| compound | symmetry | system | method | remark | result |
|---|---|---|---|---|---|
| ordered SrRhGe0.5Si0.5 | #99 | - | PET-OMat-S (machine-learned potential) | - | E_f -0.74 eV/atom |
| Ba2MgP2 | #36 | - | DFT-PBEsol | - | atomic volume 29.6 Å^3/atom |
| Sr2NiH4 | #139 | - | DFT-PBEsol | - | VRH shear modulus G 23.18 GPa; isotropic Young's modulus in the Voigt–Reuss–Hill (VRH) scheme 58.05 GPa; elastic tensor component C11 83.96 GPa; elastic tensor component C12 14.24 GPa; elastic tensor component C13 19.01 GPa |
| Hf3PtS4Te4 | #160 | - | DFT (r2SCAN) | - | E_f -1.12 eV/atom |
| Cs2InH5 | #123 | - | DFT (r2SCAN) | - | E_f -0.17 eV/atom |
| Ti5Cd3 | #65 | - | r2SCAN+SOC | - | theoretical band gap Eg 0.00 eV |
| HfSn4S4Se6 | P3m1 | +2% biaxial strain in the (0001) plane | r2SCAN+rVV10 | - | strong-absorption onset (α = 10 μm⁻¹) 2.026 eV; reflectance (589 nm) 32.72 %; refractive index at 589 nm 3.576; k (589 nm) 0.565; refractive index at 193 nm 2.062; k (193 nm) 2.595 |
| C16H10ZnN4O2 | #2 | - | HSE06+D3(BJ) | doubtful | electron effective mass m* 5.18 mₑ |
| Zn3CrO6 | #146 | - | DFT (r2SCAN) | - | E_f -1.54 eV/atom |
| Ba2SrTi3O9 | Amm2 | - | MACE-MPA-0 (machine-learned potential) | without LO-TO splitting | maximum zone-center phonon frequency (no LO-TO splitting) 791 cm⁻¹ |
| MgZrPt4Ga2 | #38 | ε_biax = +3% in the (001) plane, all other strains zero | DFT (r2SCAN) | - | mean NN distance 2.666 angstrom; shortest bond length from Zr to its first coordination sphere 2.896 angstrom; distance from Zr to its farthest first-shell neighbor 2.976 angstrom |
| Au7Ge | #225 | - | hybrid DFT (HSE06) | doubtful | DOS near EF (about ±0.2 eV) 0.287 states/eV per atom |
| Ag3Au3O4 | #166 | uniaxially strained by +3.6% along [0001], zero transverse strain | DFT-PBEsol | - | theoretical band gap Eg 0.00 eV |
| TaPtSi | #63 | - | PET-OMat-S (machine-learned potential) | - | VRH shear modulus G 81.49 GPa; isotropic Young's modulus in the Voigt–Reuss–Hill (VRH) scheme 216.4 GPa; total energy with respect to the Pnma structure 208.2 meV atom⁻¹; Poisson's ratio (Voigt–Reuss–Hill average) 0.328; longitudinal acoustic velocity (polycrystalline average) 4.690 km/s; polycrystalline transverse sound velocity 2.374 km/s |
| CoNi2Cu5 | C2/m | - | MACE-MPA-0 (machine-learned potential) | - | minimum optical phonon frequency ω_min at the Γ point (imaginary modes negative) 114.5 cm⁻¹ |
| Hf2NbSn | #63 | - | DFT-PBEsol | - | Debye temperature from elastic wave velocities 258.9 K |
| ordered Cd0.75Zn0.25S | #166 | at 8 gigapascals | SCAN | - | atomic volume 17.8 Å^3/atom |
| Y6CuAuAl4 | I4/mmm | - | DFT-PBEsol | - | atomic volume 22.4 Å^3/atom |
| Mo4Al2CN | P-31m | on the lattice of Ta4Al2CN | DFT (r2SCAN) | - | mean NN distance 2.330 angstrom; average distance from the Mo site to its 3 nearest neighbors 2.150 angstrom |
| BaSrMg5Cd5 | Pmmm | - | PET-OMat-S (machine-learned potential) | - | minimum optical phonon frequency ω_min at the Γ point (imaginary modes negative) 30.58 cm⁻¹ |
| AgPS | #62 | - | hybrid DFT (HSE06) | - | theoretical minimum direct energy gap 1.034 eV |
| BSe | #216 | - | PET-OMat-S (machine-learned potential) | doubtful: it includes the strain energy of another functional's geometry | total energy with respect to the R-3m structure 1041 meV atom⁻¹ |
| Ti2NbSn | #63 | - | DFT-PBEsol | - | E_f -0.38 eV/atom |
| CaAuGa3 | I4mm | - | DFT-PBEsol | without LO-TO splitting | maximum zone-center phonon frequency (no LO-TO splitting) 221 cm⁻¹ |